According to DFT-r2SCAN, Ca1 F2 Se4 Sn2 (R-3m, #166) has a calculated bandgap energy of 0.95 eV. At the HSE06+D3 level, Cu3 O5 Sn2 (Cmc2₁, #36) shows a calculated bandgap energy of 0.00 eV. At the DFT-r2SCAN level, Mn1 Zr4 (I4/m, #87) shows a calculated bandgap energy of 0.00 eV. At the DFT-HSE06 level, Na1 O3 Ru1 (R-3, #148) shows a calculated bandgap energy of 2.31 eV. At the DFT-HSE06 level, Cs40Na10CrAg9Bi20 (P-1) shows a calculated bandgap energy of 0.75 eV. Experiment gives ZnGeP2 (I-42d) a band gap of 2.2 eV (chalcopyrite, 298 K). At the DFT-HSE06 level, chalcopyrite-type ZnGeP₂ shows a calculated bandgap energy of 1.89 eV. At the DFT-HSE06 level, F1 N3 S2 Sr1 Zr3 (Amm2, #38) shows a calculated bandgap energy of 2.16 eV. According to DFT-r2SCAN, Mo1 N6 Zr3 (Cmcm, #63) has a calculated bandgap energy of 0.00 eV. At the DFT-HSE06 level, Al2 As4 Ca3 (Pnnm, #58) shows a calculated bandgap energy of 1.42 eV. According to DFT-HSE06, Li3YMn2Zr2N6 (Pc) has a calculated bandgap energy of 1.36 eV. According to DFT-r2SCAN, Al2 B5 (C2/m, #12) has a calculated bandgap energy of 0.00 eV. At the DFT-r2SCAN level, Ga4 N5 Y1 (Cmc2₁, #36) shows a calculated bandgap energy of 1.14 eV.